First-principles data

Task: estimate the r²SCAN+rVV10 result for the (001) surface of non-polar orthorhombic (Pbcn) Hf0.5Zr0.5O2 (bare, lowest termination found) (remark: not checked against measurements).
Answer: surface energy 1.94 J/m²

Task: estimate the r²SCAN+rVV10 result for the (111) surface of non-polar orthorhombic (Pbcn) ZrO2 (bare, lowest termination found) (remark: not checked against measurements; the Pbcn crystal isn't quite a minimum).
Answer: surface energy 1.54 J/m²

Q: What does r²SCAN+rVV10 give for the (001)-oriented surface of orthorhombic Pca21 HfO2 (polar axis c, bare, lowest termination found, mean of both sides, with O²⁻ added on the polarization's positive face and O²⁻ taken off on its negative one) (remark: not checked against measurements)?
A: The surface energy is 2.35 J/m².

Task: estimate the r²SCAN+rVV10 result for the (110) surface of anatase (I41/amd) TiO2 (with water at a chemical potential of -1.0 eV from a free molecule's energy at 0 K, lowest termination found) (remark: this method missed its lab check).
Answer: surface energy 1.12 J/m²